{"formula": "Hf at the coincidence interface of Ru(0001) with β-Si3N4(0001)", "case": "energetically preferred site, 1.58 nm² of interface per solute atom, 25:3 surface cells matched at 30°, mismatch strain of 2.6% and 2.6% taken up by Si3N4", "xc": "r2SCAN meta-GGA", "remark": "an idealized interface, with no sites tried inside the Si3N4", "closest Hf-N separation at the solute atom [angstrom]": 2.21, "closest Hf-Ru separation at the solute atom [angstrom]": 2.61, "closest Hf-Si separation at the solute atom [angstrom]": 2.74, "net atomic charge of the Hf solute (Bader) [e]": 2.03, "Voronoi cell volume of the Hf solute [Å^3]": 14.0}